DFT results

4H-silicon carbide in P6_3mc, Ga-Be pair (Ga_Si–Be_Si), 4H polytype, charge 0, spin 1/2, on the hexagonal site of Si and the hexagonal site of Si, about C1 symmetry, nucleus: Si with 4 C at 1.85 to 1.91 Å, 1.87 Å from the atom with the most spin / DD-PBE0 on HSE06 geometries (remark: not fully relaxed; probably depends on the cell's size; the isotropic part lacks core polarization) / isotropic ²⁹Si hyperfine coupling a: 15.2 MHz / axial ²⁹Si hyperfine coupling b (A∥ = a + 2b): -0.87 MHz
diamond cubic Si in Fd-3m, Zn on Si's site next to interstitial Cr, charge -1, spin 5/2, about C3v symmetry, nucleus: Si with 4 Si at 2.32 to 2.36 Å, 4.83 Å from the atom with the most spin, mean of 3 alike / r²SCAN on HSE06 geometries (remark: the isotropic part lacks core polarization) / isotropic ²⁹Si hyperfine coupling a: -9.59 MHz / axial ²⁹Si hyperfine coupling b (A∥ = a + 2b): -0.47 MHz